We ran DFT (r2SCAN) on Cu₃Sn (space group #59) (Strukturbericht D0_a, b < c < a setting, shearing along [100] on (010), other stresses held at zero) and found that its τ_true at shear strain γ = 19.2% is 5.71 GPa and its τ_true at shear strain γ = 21% is 5.42 GPa.